Computed values

ScPdAuCu [I-4m2], Ag substituting for Pd, 1 in 8 by PET-OMat-S (machine-learned potential) → energy of substitution 1.16 eV